| crystal | symmetry | case | method | remark | result |
|---|---|---|---|---|---|
| amorphous InGaZnO4 | - | O atom (bonded to 1 In and 2 Ga; 3.60 Å from the defect) at an O vacancy holding one H (charge +1; as H on metal; the missing O was bonded to 3 In and 1 Ga; nearest metals Ga at 1.9 Å, In at 2.2 Å, In at 2.4 Å, In at 2.6 Å and Ga at 3.6 Å) | r2SCAN meta-GGA | not checked against measurements; a learned potential made the glass; without the cell's charged background, about 0.2 eV higher per unit of positive charge; with the core hole its sign may differ | initial-state oxygen 1s core-electron binding energy minus its mean value in the film without defects 0.26 eV; initial-state O 1s core-level shift (CLS) from the same atom's binding energy in the pristine structure 0.14 eV |
| InAs (F-43m) with Si replacing 3.7% of the As atoms (6.6×10²⁰ cm⁻³) | - | periodically arranged neutral impurities, cell dimensions from r2SCAN+rVV10 for the undoped crystal, no spin-orbit interaction | LAK on r2SCAN geometries | not checked against measurements | VBM shift upon doping, with host-core alignment 0.122 eV; retained spectral weight at the valence band maximum (VBM) 92 %; Si share of the VB edge 5.9 %; energy shift of the bottom of the conduction band on doping, with the cores of the host atoms lined up 0.100 eV; spectral weight retained by the conduction band edge 98 %; percentage contribution of silicon to the conduction band minimum (CBM) 1.1 % |
| CNH(ads) on nitrogen-terminated ε-TaN(10-11) | - | - | r2SCAN+rVV10//rev-vdW-DF2 | the same calculation in rev-vdW-DF2 missed its lab check | formation energy (gas-phase references: CH4, NH3, H2) 0.68 eV |
| CsCl-type LiAg | Pm-3m, cubic | - | LAK | not checked against measurements | ρ₀λ product (constant mean free path approximation) 9.51 ×10⁻¹⁶ Ω m² |
| clean copper (111) surface | - | SiH2I2 adsorbed on a full inhibitor layer of aniline (bound by aniline → C6H6N* + ½ H2; 5.4 per nm²), less one molecule per cell,, at a gas pressure of 10 Pa, in a 1.48 nm² simulation cell | transition-state theory on r2SCAN+rVV10 | not checked against measurements; with estimated vibrations | lg θ_eq for molecular adsorption at 400 °C, with no reactions considered -11.1 |
| the gas-phase oxidative addition CuCl + CH3OH → CuH(CH3O)Cl | - | - | PW6B95-D3(BJ)//ωB97X-D3(BJ) | the same calculation in ωB97M-V missed its lab check on transition metals' reaction enthalpies; a species has a lower, rearranged form; a species is a high-lying triplet, not what would really form | reaction enthalpy ΔH_r (298 K) 204.4 kJ mol⁻¹ |
| gaseous Zr(NEt2)2 | - | name: bis(diethylamido)zirconium | B2GP-PLYP-D3(BJ)//ωB97X-D3(BJ) | not checked against measurements; a ground state's spin is unsure; spin-contaminated | vertical electron affinity EA_v 0.11 eV; adiabatic electron affinity E_ea 0.28 eV |
| the reaction Al(C2H5)3Cl* → Al(C2H5)3* + Cl* on Al/Co-terminated CoAl(110) | - | - | harmonic transition-state theory on rev-vdW-DF2 | this method missed its lab check on barriers | decadic logarithm of the forward rate coefficient in s⁻¹ at 200 °C 11.7; decadic logarithm of the forward rate coefficient in s⁻¹ at 300 °C 11.8; decadic logarithm of the forward rate coefficient in s⁻¹ at 400 °C 11.9; 300 °C reverse rate constant per site at unit coverages, log10(k/s⁻¹) 6.7 |
| CF3COOH adsorbed on hydroxylated monoclinic ZrO2(-111) with 4.5 × 10¹⁴ bridging OH per cm² | - | molecular adsorption, coverage 0.75 nm⁻² | RPBE-D3//r2SCAN+rVV10 | not checked against measurements; at best metastable, as a reacted form is lower in r2SCAN+rVV10; a bond of the surface opens | adsorption energy E_ads (negative = exothermic) -0.75 eV |
| double hexagonal close-packed La | - | crystal structure from r2SCAN | GGA-PBEsol | the structure isn't fully relaxed; the lattice has imaginary phonons at 295 K in one or more functionals | Fermi velocity averaged over the Fermi surface 3.56 ×10⁵ m/s |
| a-SiO2 (4.1 OH/nm²) | - | etch step (*O)SiF3 + SF4(g) → *OSF3 + SiF4(g) (SF4 breaking the last Si-O back bond; once the site has reacted with 2 HF), surface Si with pre-reaction bonds to F of 1.56, 1.57 and 1.57 Å and to O of 1.60 Å, of which the 1.60 Å one breaks, lateral cell area 1.45 nm² | HSE06-D3(BJ)//r2SCAN+rVV10 with a ωB97M-V cluster correction | r2SCAN+rVV10 missed its lab check on barriers; one patch of a glass that a learned potential made; one site of one small amorphous model; the surface is metastable, as it has a lower form | activation barrier relative to the adsorbed reactants 0.61 eV; transition-state energy minus the sum of the isolated reactant energies 0.19 eV; back-reaction barrier from an intermediate 0.18 eV |
| NiCl2(10-14) | - | reaction Ni(NH3)* + NH3(g) → Ni(NH3)2* at a top Ni atom (originally bonded to 5 Cl), 1.44 nm² cell | ωB97M-V//r2SCAN+rVV10 | not checked against measurements | ΔE_uptake of the ligand -0.72 eV |